Calculated properties

We ran r²SCAN+rVV10 with HSE06 band edges on fcc Au(110) on top of monoclinic HgCdO₂(010), fit 3 (remark: this method failed a lab check: a barrier's change between two metals on one substrate) and found that its n-type SBH is 0.258 eV and its p-type SBH is 1.59 eV.

We ran r²SCAN+rVV10 with HSE06 band edges on fcc Ag(100) on top of cubic CaSe(100) (remark: this method failed a lab check: a barrier's change between two metals on one substrate) and found that its n-type SBH is 0.907 eV and its p-type SBH is 1.94 eV.

When I41md NbAs(101) on F-43m GaSb(110) is calculated with r²SCAN+rVV10 with HSE06 band edges (remark: this method failed a lab check: a barrier's change between two metals on one substrate), the n-type SBH is 0.197 eV and the p-type SBH is 0.418 eV.

When Pm-3m HoMg(110) on Cc Cu2GeS3(010) is calculated with r²SCAN+rVV10 with HSE06 band edges (remark: this method failed a lab check: a barrier's change between two metals on one substrate; 4f levels left out), the n-type SBH is 0.250 eV and the p-type SBH is 0.980 eV.

When Cr(110) on Ta2O5(111) (B-type pentoxide structure) is calculated with r²SCAN+rVV10 with HSE06 band edges, the n-type SBH is 0.733 eV.

When fcc Al(110) on top of monoclinic YNbO₄(010), fit 2 is calculated with r²SCAN+rVV10 with HSE06 band edges (remark: this method failed a lab check: a barrier's change between two metals on one substrate), the n-type SBH is 0.477 eV and the p-type SBH is 4.71 eV.

We ran r²SCAN+rVV10 with HSE06 band edges on P-6m2 TaN(10-10) on Pmc21 AlInN2(010) [wurtzite (10-10)] (remark: this method failed a lab check: a barrier's change between two metals on one substrate) and found that its n-type SBH is -0.0635 eV and its p-type SBH is 2.58 eV.

We ran r²SCAN+rVV10 with HSE06 band edges on hexagonal Ru(101̄0) on top of tetragonal ZnCN₂(110), fit 2 (remark: this method failed a lab check: a barrier's change between two metals on one substrate) and found that its n-type SBH is 2.40 eV and its p-type SBH is 2.52 eV.